Simulation summary

| Crystal | Case | Theory | Remark | Result |
|---|---|---|---|---|
| the reaction SiHCl3* → SiHCl2* + Cl* on Co/Si-terminated CoSi(100) precovered with 1.9 (EtCp) per nm² | 1.56 nm² cell | harmonic transition-state theory on RPBE//rev-vdW-DF2 | it may split as it lands; DFT didn't follow the whole path; the reactant is unbound in this method, so this means little | log10 of the forward rate constant in s⁻¹ at 200 °C 8.4; log10 of the forward rate constant in s⁻¹ at 300 °C 9.1; log10 of the forward rate constant in s⁻¹ at 400 °C 9.6 |
| bare Ru(0001) | ordered monolayer of the phosphonic acid C18H39O3P (R-PO(OH)2 → RPO3* + H2, R = octadecyl), 3.97 molecules per nm², 1 per cell | rev-vdW-DF2 | this kind of calculation missed its lab check; such changes were mostly too negative | work function difference (coated minus uncoated) -1.15 eV |
| gas-phase reaction YCl2(OMe) → YCl2 + OMe | - | a collision-limit estimate on r2SCAN-D4//PBE0-D3(BJ) | not checked against measurements | upper limit of log10 k∞ (k∞ in s⁻¹) at 200 °C -33.8; upper limit of log10 k∞ (k∞ in s⁻¹) at 300 °C -24.7; upper limit of log10 k∞ (k∞ in s⁻¹) at 400 °C -18.3 |
| RuAl(110) surface carrying 4.0 F atoms per nm² on its terrace | etch step *RuF + *F → RuF2(g) (the Ru is an adatom, and takes F from the terrace), 1.00 nm² cell | RPBE//r2SCAN+rVV10 | not checked against measurements; its electronic state is in doubt; r2SCAN+rVV10's magnetism here may be an artefact | reaction energy with the adsorbed products as the final state 1.03 eV; reaction energy to the adsorbed product in its most stable configuration found 0.33 eV |
| amorphous In-Ga-Zn-O (In:Ga:Zn = 10:1:1) | O atom (neighbours In at 2.07 Å (which has 5 O), In at 2.19 Å (5 O), In at 2.29 Å (5 O), In at 2.43 Å (6 O); 3.05 Å from the defect) at an O vacancy with one H 3.1 Å away (charge -1; as H on metal; the missing O was bonded to 4 In; the metals nearest to the vacant site are In at 1.7 Å, In at 1.9 Å, In at 2.2 Å, In at 3.1 Å and In at 3.7 Å) | r²SCAN | such values missed their lab check; a learned potential made the glass; it may ionize in a larger cell; metals trap two of the electrons, and in HSE06 such forms are almost never as stable as charge +1 | ¹⁷O QCC (C_Q) 2.79 MHz; η (EFG) 0.64 |
| bare TiN film surface, (100) orientation | reaction AlCl3 → AlCl2* + Cl* (dissociative adsorption), 1.16 nm² cell | r2SCAN+rVV10 | not checked against measurements; its electronic state is in doubt | reactant adsorption energy (negative if bound) -3.01 eV |
| amorphous In-Ga-Zn-O (In:Ga:Zn = 3:1:1) | 11 O atoms (those within 4 Å of the defect) at an O vacancy (charge +2; the missing O was bonded to 4 In; nearest metals In at 2.2 Å, In at 2.6 Å, In at 2.7 Å, In at 3.1 Å and In at 3.6 Å) | r²SCAN | not checked against measurements; a learned potential made the glass; without the cell's charged background, about 0.2 eV higher per unit of positive charge | initial-state contribution to the mean oxygen 1s binding-energy shift from the same atoms in the absence of the defect -0.01 eV |
| 2×1-reconstructed clean Ge(001) | reaction GeH3SiH3(g) → GeH2SiH3* + H* (dissociative adsorption) at neighbouring atoms of two dimers in one row (bare Ge and bare Ge), 2.56 nm² cell | r2SCAN+rVV10 | this method missed its lab check on barriers | activation energy with respect to the adsorbed reactant 0.52 eV; apparent activation energy (TS relative to the separated reactants) -0.09 eV; reverse activation energy 1.54 eV; overall energy barrier (largest rise from any state to a later one) 0.52 eV |
| amorphous In-Ga-Zn oxide (In:Ga:Zn = 1:3:6) | Zn atom (neighbours O at 1.89, 1.95 and 2.02 Å; H at 1.71 Å; nearest metal Zn at 2.86 Å; 1.71 Å from the defect) at interstitial H (charge -1; as H on metal; nearest metals Zn at 1.7 Å, Zn at 1.8 Å, Zn at 1.9 Å, Zn at 2.4 Å and Ga at 3.1 Å) | HSE06 ΔSCF on r2SCAN geometries | not checked against measurements; a learned potential made the glass; usually not the lowest form at this charge; includes a lasting rearrangement of the glass; without the cell's charged background, about 0.2 eV higher per unit of positive charge | zinc 2p core-level binding energy minus its mean value in the film without defects 0.25 eV |
| NbOI₂-type TaOFCl monolayer, Cl/F bridge-ordered, metals dimerized across Cl | lowest form kept from a search in a 2×1 cell, on the polar form's lattice, space group Pmmm | r2SCAN+rVV10 | not checked against measurements; it has no polar well; only roughly relaxed, and may have returned to the polar or another known form | energy relative to the polar phase 0.0 meV per 8-atom cell; magnitude of the electrostatic potential step across it 0.00 V; thickness from atomic positions (z_max − z_min) 3.91 Å |
| glassy MgSiO₃ | reaction Si-O + H2 → Si-H + H-O of one molecule with one Si-O bond, at one 1.62 Å bond picked for a low product, with the attacked Si bonded to 4 O, and the leaving O to 1 Si and 2 Mg at angles of 91° and 170° to the bond, at the transition state | r2SCAN+rVV10 | a learned potential made the glass; other bonds change too | ν_imag (rest of the glass frozen) 1035 cm⁻¹; internuclear distance r between the attacked silicon and the leaving oxygen 1.92 Å; interatomic distance from the attacked Si center to the attacking H of the reacting molecule 1.70 Å; H(attacking)–H(transferred) distance 1.07 Å; O···H distance (leaving atom to transferred atom) 1.16 Å |
| hydroxylated hexagonal La2O3(0001), with 10.0 OH per nm² | N atom (bonded to 2 H and C, and to La of the surface; donating 2 H bonds to O) of intact adsorbed aniline, coverage 0.83 per nm² | r2SCAN ΔSCF on r2SCAN+rVV10 geometries | not checked against measurements; one of several forms of this termination; the surface is metastable, as it has a lower form; a bond of the surface opens | initial-state part of the N 1s shift (relative to N bonded to 2 H and C in gaseous aniline) -0.44 eV |